{"compound": "ordered Pd5Mg0.5Zn0.5", "space_group": "C2/m", "method": "MACE-MPA-0 (machine-learned potential)", "atomic volume [Å^3/atom]": 15.5}
{"compound": "C3Nb2Zr2", "space_group": "R3m", "method": "r²SCAN+rVV10+SOC", "atomic volume [Å^3/atom]": 13.5}
{"compound": "HfTa2W3", "space_group": "Cmm2", "method": "HSE06", "atomic volume [Å^3/atom]": 17.4}
{"compound": "Al2Ni3PdTi2", "space_group": "P-4m2", "method": "PBEsol", "atomic volume [Å^3/atom]": 13.0}
{"compound": "NbSi4Ti2W", "space_group": "Pmm2", "method": "BEEF-vdW", "remark": "doubtful: it includes the strain energy of another functional's geometry", "E_form [eV atom⁻¹]": -0.31}
{"compound": "In2Ga2SbAs3", "space_group": "Cm", "method": "r²SCAN", "highest Gamma-point phonon wavenumber of the calculated cell [1/cm]": 251.5}
{"compound": "BaMgPt4", "space_group": "F-43m", "method": "HSE06", "lowest zone-centre optic mode frequency (negative when imaginary) [1/cm]": 71.82}
{"compound": "Ag3NbS3Se", "space_group": "R3m", "method": "PET-OMat-S (machine-learned potential)", "atomic volume [Å^3/atom]": 28.5}
{"compound": "Ga2In3MgO8", "space_group": "Imm2", "method": "HSE06", "E_form [eV atom⁻¹]": -1.76}
{"compound": "ScZrRuFe", "space_group": "F-43m", "system": "-0.75% biaxial strain in the (001) plane", "method": "PET-OMat-S (machine-learned potential)", "energy difference ΔE with respect to the unstrained lattice [meV/atom]": 1.631, "mean biaxial stress (tension positive) [GPa]": -2.159}
{"compound": "CaMgZn", "space_group": "I4mm", "method": "HSE06", "remark": "doubtful: it relaxed to a cell whose proportions differ from the given one's by over 8%; without LO-TO splitting", "maximum zone-center phonon frequency (no LO-TO splitting) [1/cm]": 194}
{"compound": "MgHg6Se5Te2", "space_group": "R3m", "method": "vdW-DF-cx", "E_form [eV atom⁻¹]": -0.32}
{"compound": "RhAg4", "space_group": "I4/m", "system": "+1.2% uniaxial strain along [001]", "method": "PET-OMat-S (machine-learned potential)", "lowest zone-centre optic mode frequency (negative when imaginary) [1/cm]": 101.6}
{"compound": "Ca2VO3", "space_group": "Immm", "system": "+1.6% uniaxial strain along [010]", "method": "PBEsol+DMFT", "calculated bandgap energy [eV]": 3.31}
{"compound": "ordered V2Ge0.5Si0.5N", "space_group": "P-6m2", "method": "r²SCAN", "mean density of states in a window of roughly ±0.2 eV centred on E_F [states/eV per atom]": 0.812}
{"compound": "KBaAs", "space_group": "F-43m", "method": "r²SCAN-L", "remark": "doubtful", "hole effective mass (harmonic mean over directions) [m₀]": 1.355}
{"compound": "ordered Sn0.2Si0.8", "space_group": "Imma", "method": "PBEsol", "mean density of states in a window of roughly ±0.2 eV centred on E_F [states/eV per atom]": 0.162, "Hill shear modulus [GPa]": 38.05, "Young's modulus (Voigt–Reuss–Hill average) [GPa]": 98.48, "ν_VRH": 0.294, "Vickers hardness H_V from an empirical formula [GPa]": 5.745, "polycrystalline longitudinal sound velocity [km s⁻¹]": 6.176}
{"compound": "Ag2CdSc", "space_group": "P4mm", "method": "HSE06", "E_form [eV atom⁻¹]": -0.18}
{"compound": "wurtzite BeO", "system": "under +1.8% shear between [0001] and [1-100]", "method": "r²SCAN", "mean NN distance [Å]": 1.640, "smallest first-neighbour distance of beryllium [Å]": 1.639, "longest Be–X distance (X = first-shell neighbor) [Å]": 1.654}
{"compound": "HfNSc2", "space_group": "Immm", "method": "r²SCAN+D3(BJ)", "atomic volume [Å^3/atom]": 17.8}
{"compound": "C4GeHfTi2", "space_group": "P3m1", "method": "r²SCAN", "E_form [eV atom⁻¹]": -0.21}
{"compound": "AlBi2CrO6", "space_group": "R3", "system": "at the lattice parameters of Bi2CrGaO6", "method": "HSE06", "mean NN distance [Å]": 1.994, "mean distance between the aluminum site and the 6 closest atoms [Å]": 1.953}
{"compound": "BaPd2Sn", "space_group": "R-3m", "method": "MACE-MPA-0 (machine-learned potential)", "remark": "without LO-TO splitting", "maximum zone-center phonon frequency (no LO-TO splitting) [1/cm]": 159}
{"compound": "2H-Se2W", "space_group": "P6_3/mmc", "system": "under +3% shear between [11-20] and [0001]", "method": "GFN1-xTB (tight binding)", "calculated bandgap energy [eV]": 1.34, "lab value": "unstrained Se2W (2H, P63/mmc): band gap 1.2 eV (bulk, indirect)"}